Computed values

| crystal | space group | case | method | calculated electronic band gap [eV] |
|---|---|---|---|---|
| orthorhombic Sr$_{2}$HfS$_{4}$ | Pbam, #55 | +1% [010] uniaxial strain | r²SCAN | 1.90 |